Sc6P5 in C2/m, #12 was studied in DFT-r2SCAN, where its volume equals 20.1 Å³ per atom.
Within DFT-r2SCAN, Yb2C3 in I-43d is found to have a volume of 13.6 Å³ per atom.